DFT-r2SCAN gives AcRhGe in Pnma a cell volume per atom of 22 Å³/atom.
DFT-r2SCAN predicts that Ba$_2$LaYPd$_4$ in Pmm2 has a cell volume per atom of 28 Å³/atom.